First-principles data

When gaseous C2F3Br (name: bromotrifluoroethylene) is calculated with r2SCAN-D4//ωB97X-D3(BJ), the IP_ad is 9.16 eV.
We ran PBEsol at r2SCAN's lattice on the N–O complex (N<sub>Si</sub>–O<sub>i</sub>) in diamond cubic silicon (charge -1, C1 symmetry, local vibrational mode: the highest of 4, an asymmetric Si-O-Si stretch) and found that its harmonic wavenumber for a supercell of 64 lattice sites with single-k-point sampling is 1041 cm-1.
When the gas-phase reaction GaCl2Br → GaClBr + Cl is calculated with a collision-limit estimate on r2SCAN-D4//PBE0-D3(BJ) (remark: not checked against measurements), the log10 of an upper bound on the high-pressure rate constant in s⁻¹ at 200 °C is -26.1, the log10 of an upper bound on the high-pressure rate constant in s⁻¹ at 300 °C is -18.6 and the log10 of an upper bound on the high-pressure rate constant in s⁻¹ at 400 °C is -13.3.
When an O vacancy in a stack of amorphous Al2O3 between W(110) electrodes with 6.2 more O per nm² (3.8 Å from the electrode's outer plane at interface 1, in the amorphous Al2O3, at a site bonded to 3 Al, 8.8×10¹³ per cm²) is calculated with LAK (remark: one site in one model; only metastable here; unstable Bader basins), the number of electrons transferred from the defect to the electrode (Bader) is 0.73.
We ran DFT (PBEsol) on the band of the skeletal bend at N bonded to two C and Mo (mixed with the skeletal bend at Mo bonded to three N and O; one mode per cell) at the reacting site after the step O-H* + Mo(NtBu)2(NMe2)2 → O-Mo(NtBu)2(NMe2)* + HNMe2 on α-cristobalite SiO2(101) with 4.9 single silanols per nm² (1.6 nm² cell) (remark: such values missed their lab check in r2SCAN+rVV10; the product may have lower forms) and found that its vibrational frequency in the harmonic approximation is 321 cm-1.
We ran ωB97M-V/C-PCM//B3LYP-D4 with no outer waters on the aqueous equilibrium [Co(H2O)6]²⁺ + C4H4O5²⁻ ⇌ [Co(C4H4O5)(H2O)3] + 3 H2O (ligand, in any protonation state: L-malate) (remark: the same calculation in ωB97M-V/SMD missed its lab check) and found that its decadic logarithm of the complexation constant at 25 °C is 19.5.
When the surface step with line direction [010] on the (100) plane of molybdenum (Im-3m) (no reconstruction, monolayer-high, from the (901) vicinal surface with 14.1 Å wide terraces) is calculated with LDA on rescaled PBEsol geometries (remark: the same calculation in r2SCAN+rVV10 missed its lab check; not converged with the slab's thickness or the k-mesh), the step formation energy E<sub>step</sub> per unit cell along the step is 27 meV and the E<sub>step</sub> per unit length is 8.6 meV/Å.
When an N dangling bond (backed by three Ga) near the interface of HfO<sub>2</sub> on GaN(0001) (1.3 Å inside GaN from interface 2, HfO<sub>2</sub>/GaN on the (000-1) N face) is calculated with r2SCAN meta-GGA (remark: one site in one model; a metastable level in HSE06; the defect moves or rebonds away from this site; the same calculation in HSE06 failed its lab check on Si and SiC), the thermodynamic charge transition level ε(+1/0) referenced to the GaN valence band maximum is 0.75 eV.
We ran r2SCAN meta-GGA on the Hf–vacancy complex (HfIn–VIn) in bixbyite indium oxide (lowest-energy structure on the migration pathway) (remark: not checked against measurements) and found that its defect relaxation volume in charge state -2 at E<sub>F</sub> = E<sub>VBM</sub> is 3.8 Å3 and its relaxation volume in charge state -2 with the Fermi level at the conduction band minimum is -7.0 Å3.
We ran r2SCAN + Kubo-Greenwood on PBEsol geometries on randomly placed Pt vacancies in Pt2Si (I4/mmm) (6.1 per 100 lattice sites, or 9% of the Pt sites, atoms at rest, averaged over directions) (remark: not checked against measurements; spin-orbit coupling, which is left out, would probably raise it; even the perfect host changes shape in PBEsol, so it may not keep this structure) and found that its ρ<sub>res</sub> is 47.9 μΩ cm and its ρ<sub>res</sub>/c (c = defect concentration) is 7.9 μΩ cm per % of sites.
When AlH(CH3)2I adsorbed on Al-terminated Al3Ti(110) is calculated with RPBE//rev-vdW-DF2 (remark: the same calculation in rev-vdW-DF2 missed its lab check; a bond is so stretched that an adsorbate may be little more than its pieces; some starts fell apart, so it may be short-lived), the ΔE<sub>f</sub> [Al(s), CH<sub>4</sub>(g), HI(g), H<sub>2</sub>(g) reference] is -0.09 eV.
We ran r2SCAN meta-GGA on an O atom (bonded to 1 In, 1 Ga and 1 Zn; 2.89 Å from the defect) at interstitial H (charge -1; as a hydroxyl; nearest metals Ga at 2.4 Å, Ga at 2.5 Å, Zn at 2.5 Å, Zn at 2.7 Å and In at 2.9 Å) in amorphous InGaZnO<sub>4</sub> with a low mass density of 5.53 g cm⁻³ (remark: such values missed their lab check; a learned potential made the glass; metals trap two of the electrons, and in HSE06 such forms are almost never as stable as charge +1; includes a lasting rearrangement of the glass) and found that its ¹⁷O quadrupole coupling constant (C_Q) is 4.01 MHz and its EFG tensor asymmetry is 0.71.